DFT results

scalar-relativistic LDA run on single gas-phase pair of neutral Si and Pt atoms, lowest electronic state found, head-on collision, by centre-of-mass energy (remark: not checked against measurements; lacks spin-orbit coupling, which matters here) finished: distance of closest approach r0 at E = 1 eV = 1.553 angstrom, distance of closest approach r0 at E = 3 eV = 1.515 angstrom, distance of closest approach r0 at E = 10 eV = 1.416 angstrom, distance of closest approach r0 at E = 30 eV = 1.258 angstrom, distance of closest approach r0 at E = 100 eV = 1.032 angstrom, distance of closest approach r0 at E = 300 eV = 0.806 angstrom